Simulation summary

According to LDA, anti-CdI2-type dititanium monoxide(10-10) (film 15.5 angstroms in thickness) has a work function of 3.38 eV.
According to PBEsol, Zr substituting for Ti in TiWSi4 (space group F222) (1 in 6) has a ΔE_sub of 0.43 eV.